Simulation summary

gas-phase dissociative ionization e⁻ + LaEt3 → LaEt2 + C2H5⁺ + 2 e⁻ | CCSD(T)//ωB97X-D3(BJ) (remark: not checked against measurements) | 0 K thermochemical threshold energy: 10.78 eV
aqueous cleavage of the Si-H bond of SiH2(NH2)-H (a cluster model of hydrogen-rich nitride or polysilazane) by F⁻, 3 extra explicit H2O, [etchant] = 1 M, associative pathway | DLPNO-CCSD(T)/CBS//B3LYP-D4 plus ωB97M-V/SMD solvation (remark: this method missed its lab check) | ΔG(separated reactants → adduct IM3) at 25 °C: 32.5 kJ mol⁻¹ | TS4 Gibbs energy ΔG referenced to the separate reactants at 25 °C (Si–H bond rupture): 74.9 kJ mol⁻¹ | Gibbs energy of the fourth intermediate relative to the separated reactants, with the bond broken and a new group on the center, 25 °C: 43.0 kJ mol⁻¹ | free energy of TS5 (2 H transfers) relative to isolated reactants at 25 °C: 53.2 kJ mol⁻¹ | G(product complex) − G(separated reactants) at 25 °C: -55.3 kJ mol⁻¹